Simulation summary

Ge4Si5C3 (space group No. 156), neutral Ge antisite on the C site (GeC) (site 2 of 3), vs. pure elements, 36 atoms/cell; SCAN (remark: doubtful: it includes the strain energy of another functional's geometry); formation energy -1.14 eV